r2SCAN+rVV10 run on Sn2AlSe5F [C2/m] finished: enthalpy of formation = -1.03 eV/atom
r2SCAN run on CrMo2B6 [R-3m] finished: shear modulus = 225 GPa, tensile modulus = 532 GPa
BEEF-vdW against the same mixture relaxed again run on Nb3N2 [R-3c], compare: mixture finished: BEEF-vdW energy relative to the mixture of competing phases = 27 meV/atom
r2SCAN run on MgB2C2 [Pnnm] finished: shear modulus = 127 GPa, tensile modulus = 296 GPa
r2SCAN run on Bi6Cd2Mg4Ba3 [C2/m] finished: enthalpy of formation = -0.72 eV/atom
r2SCAN run on NaAg(NO3)F [P212121], (201) surface finished: γ_surf = 0.18 J m-2
r2SCAN run on MgB2C6 (001) surface [P21/c] finished: γ_surf = 0.99 J m-2
r2SCAN+U run on NiSr4O5 [Pmmn] finished: mean atomic volume = 15.8 Å^3/atom